Q: What does PET-MAD-S 1.6 (machine-learned potential) give for Ti4ZnGeC2 in P-6m2?
A: The volume is 13.4 A^3/atom.

Task: estimate the PET-OMat-S (machine-learned potential) result for VRh4Pt4 in I4/mmm.
Answer: volume 14.6 A^3/atom

Task: estimate the r2SCAN+rVV10 result for SrOsO3 in C2/m.
Answer: volume 15.1 A^3/atom

Q: What does WC give for ordered Cs0.5K0.5TlSe2 in I422?
A: The volume is 31.0 A^3/atom.

Task: estimate the MACE-MPA-0 (machine-learned potential) result for tungsten semicarbide (W2C) in P-31m.
Answer: volume 12.7 A^3/atom

Task: estimate the HSE06 result for Cs2AgPbCl6 in Fm-3m.
Answer: volume 31.3 A^3/atom

Q: What does HSE06 give for BeZnSe2 in Pmc21?
A: The volume is 19.9 A^3/atom.

Task: estimate the GGA-PBEsol result for ordered Hf2.5Ti1.5CN2 in P1.
Answer: volume 12.4 A^3/atom